When an interstitial Cd atom in Si (charge +1, spin 1/2, about Td symmetry, nucleus: Si with 4 Si at 2.35 to 2.36 Å, 4.55 Å from the atom with the most spin, mean of 12 alike) is calculated with HSE06 hybrid DFT (remark: this charge is never the stable one; probably depends on the cell's size; the isotropic part lacks core polarization), the smallest-magnitude principal value of the ²⁹Si hyperfine tensor is -1.18 MHz, the intermediate-magnitude principal value of the ²⁹Si hyperfine tensor is -1.28 MHz and the largest-magnitude principal value of the ²⁹Si hyperfine tensor is -3.73 MHz.

When Pb-substituted TiO2 in the brookite phase (1 Pb replacing Ti, 1 O vacancy, 16-f.u. cell) (most favorable arrangement found, P1 symmetry, no external stress) is calculated with HSE06 on r2SCAN+rVV10 geometries (remark: not checked against measurements; the brookite cell is partly reconstructed; the brookite cell's phonons weren't tested), the theoretical energy gap is 3.7 eV.

We ran r2SCAN molecular dynamics on one impact of a neutral 25 eV Ar atom on chlorinated monoclinic HfO2(-111), with 2.3 terminal Cl and 6.9 bridging Cl per nm² (incident along the normal, on a line that passes 0.48 Å from Cl 1.1 Å above the top and 1.72 Å from Hf 0.6 Å below the top, slab at 0 K, depths below the host's highest atom, negative above it) (remark: one trajectory, not a mean) and found that its instantaneous projectile kinetic energy (t = 1.2 fs) is 25.03 eV, its instantaneous projectile kinetic energy (t = 7.1 fs) is 24.96 eV, its instantaneous projectile kinetic energy (t = 13 fs) is 23.94 eV, its instantaneous projectile kinetic energy (t = 19.3 fs) is 17.74 eV, its instantaneous projectile kinetic energy (t = 23.9 fs) is 9.22 eV and its instantaneous projectile kinetic energy (t = 29.7 fs) is 3.05 eV.

When an O atom (bonded to 2 In and 2 Ga; 2.77 Å from the defect) at an O vacancy holding one H (charge -1; as H on metal; the missing O was bonded to 2 Ga and 1 Zn; nearest metals Ga at 2.0 Å, Ga at 2.2 Å, In at 2.6 Å, Zn at 2.6 Å and Ga at 3.3 Å) in InGaZnO4 (amorphous, low density, 5.24 g/cm³) is calculated with r2SCAN meta-GGA (remark: not checked against measurements; a learned potential made the glass; it may ionize in a larger cell; metals trap two of the electrons, and in HSE06 such forms are almost never as stable as charge +1; without the cell's charged background, about 0.2 eV higher per unit of positive charge; with the core hole its sign may differ), the initial-state O 1s binding energy relative to the average for oxygen in the defect-free film is 0.44 eV and the O 1s BE shift (initial state only, same atom, defective minus pristine) is 0.14 eV.

When a single Ru adatom on Cu(111) with Co in a quarter of its top layer is calculated with DFT (PBEsol) (remark: a lower site may have been missed; the added element's arrangement is assumed), the place-exchange energy with a surface atom is -1.235 eV.

When the reaction O-Hf(NEtMe)3* + iPrOH → O-Hf(NEtMe)2(OiPr)* + HNEtMe (co-reactant's ligand exchange; following O-H* + Hf(NEtMe)4 → O-Hf(NEtMe)3* + HNEtMe; the grafted Hf is bonded to one O and one OH of the surface) on hydroxylated α-cristobalite SiO2(101) with 4.9 single silanols per nm² (slab model with a 1.63 nm² lateral cell) is calculated with HSE06-D3(BJ)//r2SCAN+rVV10 (remark: not checked against measurements), the precursor-state adsorption energy before reaction (negative = bound) is -1.00 eV, the energy of reaction between isolated reactants and isolated products is -0.50 eV, the E(separated products, best site found) − E(separated reactants) is -0.84 eV, the pre-desorption reaction energy, from separated reactants to adsorbed products is -1.03 eV and the energy required to desorb the gaseous product is 0.53 eV.

When one oxygen atom introduced into the amorphous W36Si14N50 structure (in one cell, at the most stable site, with nearby atoms Si 1.66, W 2.16, W 2.60, W 2.61 Å away, without zero-point energy) is calculated with RPBE on rescaled r2SCAN geometries (remark: not checked against measurements; a learned potential made the glass), the E_sol (most stable site, per atom, vs. triplet O2 gas) is -3.21 eV.

We ran r2SCAN with HSE06 band edges + a polaron self-interaction correction on an Al substitutional on Ge in rutile GeO2 (space group #136) (remark: the host's gap may be too narrow; this method missed its lab check) and found that its (0/-) level relative to the valence band maximum is 0.68 eV and its (0/-) level's depth below the conduction band minimum is 3.07 eV.